Calculated properties

According to rev-vdW-DF2, the (1 0 3) face of VAl3 intermetallic [I4/mmm] (outer planes as cut: Al/V/Al/Al at depths of 0.0/0.6/1.1/1.7 Å, axes: 3.8 × 3.8 × 8.3 Å) (remark: not checked against measurements) has a work function φ of 4.5 eV.